First-principles data

r²SCAN+rVV10 run on Hg6As2IBr2 in P-1 finished: electronic density of states N(EF) with SO coupling = 0.14 per eV per atom
DFT (r2SCAN) run on Ta3V2Mo3 in Immm finished: electronic density of states N(EF) with SO coupling = 0.80 per eV per atom